DFT results

Within r2SCAN, Na4P3 (Cmcm) is found to have a Na-projected ⟨ωph⟩ of 150 cm⁻¹ and a P-projected ⟨ωph⟩ of 224 cm⁻¹.
Within r2SCAN+SOC, K2SrCdSb2 (Pmc21) (remark: The undoped crystal's own electrons and holes change the coefficient by 10 μV/K or more up to 10¹⁸ per cm³ at 600 K and up to 10¹⁹ at 900 K, and the second set's often at heavier doping and lower temperature too. Those values hang on the gap, and on giving electrons and holes the same relaxation time. r2SCAN usually makes a gap too narrow. HSE06 gives these bands a gap of 0.73 eV) is found to have an undoped electrical conductivity over relaxation time along the c axis at room temperature of 1.4e-05 ×10¹⁸ per Ω m s, an undoped electrical conductivity over relaxation time along the c axis at 600 K of 0.010 ×10¹⁸ per Ω m s and an undoped electrical conductivity over relaxation time along the c axis at 900 K of 0.11 ×10¹⁸ per Ω m s.
Within r2SCAN, CeCr2Al20 (Fd-3m) is found to have a frequency of the highest phonon mode of 421 cm⁻¹, a phonon band center of 238 cm⁻¹, a Debye temperature θD from the average phonon frequency of 456 K, a width of the largest phonon bandgap of 13 cm⁻¹, a zero-point energy (ZPE) of 44.2 meV per atom and a cv at 298 K of 0.650 J/(g K).
Within r2SCAN+SOC, holes in beta-cristobalite SiO2 (Fd-3m) is found to have a maximum PF/τ at room temperature of 42 ×10¹⁰ W/(m K² s), a maximum PF/τ at 600 K of 68 ×10¹⁰ W/(m K² s) and a maximum PF/τ at 900 K of 82 ×10¹⁰ W/(m K² s).
Within HSE06+SOC, electrons as charge carriers in Sn2TeSe6 (C2/m) is found to have a thermoelectric power (TEP) at 600 K with doping of 1e+18 per cubic centimetre of -522 uV/K, a thermoelectric power (TEP) at 600 K with doping of 1e+19 per cubic centimetre of -377 uV/K, a thermoelectric power (TEP) at 600 K with doping of 1e+20 per cubic centimetre of -195 uV/K and a thermoelectric power (TEP) at 600 K with doping of 1e+21 per cubic centimetre of -59 uV/K.
SrCaTi2Ge2O10 (P21) (at 600 K) was studied in r2SCAN, where its κL along a equals 2.2 W m⁻¹ K⁻¹, its LTC along the b-axis equals 2.1 W m⁻¹ K⁻¹ and its lattice thermal conductivity along [001] equals 2.1 W m⁻¹ K⁻¹.
rhombohedral LaGaO3 (R-3c) was studied in r2SCAN, where its mean on-site force constant Φii of La equals 183 N/m, its mean on-site force constant Φii of Ga equals 281 N/m and its mean on-site force constant Φii of O equals 174 N/m.
Within r2SCAN, Mg5Si2O8F2 (P21/c) is found to have a u_rms(O) along a at 298 K of 0.073 Å, a square root of the b-axis mean-square displacement of O at 298 K of 0.067 Å, a square root of the c-axis mean-square displacement (MSD) of O at 298 K of 0.075 Å, a u_rms(F) along a at 298 K of 0.087 Å, a square root of the b-axis mean-square displacement of F at 298 K of 0.088 Å and a square root of the c-axis mean-square displacement (MSD) of F at 298 K of 0.081 Å.